DFT results

[DFT-PBEsol] thallium substituted into the Σ9 (221)[1-10] symmetric tilt grain boundary of fcc gold, one Tl per 0.51 nm² of grain boundary, 0 K tensile test along the boundary normal without Poisson contraction, 76-site bicrystal, smallest width 5.8 Å, boundary separation 13 Å, strain referenced to the pristine bicrystal length, tensile positive: normal stress σn (ε = 0%) = -0.9 GPa, normal stress σn (ε = 3%) = 4.2 GPa, normal stress σn (ε = 6%) = 7.7 GPa, normal stress σn (ε = 9%) = 9.8 GPa, normal stress σn (ε = 10.5%) = 10.5 GPa, normal stress σn (ε = 11.25%) = 10.9 GPa
[RPBE] perfect crystal of fcc Cu, (-1-15) planes pulled apart along their normal at 0 K, in-plane lattice constrained, no shear, smallest repeat cell with slip ruled out, positive for tension: normal stress σn (ε = 18%) = 16.6 GPa, normal stress σn (ε = 21%) = 17.5 GPa, normal stress σn (ε = 24%) = 18.1 GPa, normal stress σn (ε = 27%) = 18.5 GPa, normal stress σn (ε = 30%) = 18.7 GPa, normal stress σn (ε = 33%) = 18.7 GPa
[RPBE] Pb-substituted Σ7 (321)[-111] symmetric tilt GB of fcc Al, one Pb per 0.30 nm² of grain boundary, 0 K tensile test along the boundary normal without Poisson contraction, 52-site bicrystal, smallest width 4.9 Å, boundary separation 14 Å, strain referenced to the pristine bicrystal length, tensile positive: normal stress σn (ε = 0%) = -2.1 GPa, normal stress σn (ε = 3%) = 0.5 GPa, normal stress σn (ε = 6%) = 2.0 GPa, normal stress σn (ε = 9%) = 2.8 GPa, normal stress σn (ε = 12%) = 4.4 GPa, normal stress σn (ε = 15%) = 5.4 GPa
[DFT-r2SCAN] (30-31)[1-210] symmetric tilt grain boundary in hcp Ru, 0 K tensile test normal to the GB at fixed cross section, bicrystal model with 60 sites, 2.7 Å smallest width and 12 Å GB spacing, plane waves up to 450 eV, elongation relative to the clean bicrystal, tension positive (remark: a lower structure of the boundary may exist; the cell's two boundaries interact): normal stress σn (ε = 14.25%) = 30.6 GPa